At the GGA-PBEsol level, Al2ZnMgSr (space group No. 119) shows a stiffness matrix element C33 of 78.64 GPa, a stiffness matrix element C44 of 34.37 GPa, a polarization-averaged intraband plasma energy of 5.297 eV, an ab-plane unscreened plasma frequency of 4.896 eV, a c-axis Drude plasma frequency of 6.019 eV and a (ρλ)_avg over directions of 13.72 10⁻¹⁶ Ω m².

At the rVV10 level, TaSnS3Se (space group No. 156) shows a frequency of the lowest Γ-point optical mode (negative values denote imaginary frequencies) of 24.64 cm^-1.

At the HSE level, ordered Cd0.5Zn0.5S0.75Se0.25 (space group No. 35) shows a formation energy of -0.84 eV atom⁻¹.

According to PET-MAD-S 1.6 (machine-learned potential), Hf3Ti3MoW2Cu3 (space group Imm2) has a cell volume per atom of 16.2 Å^3/atom.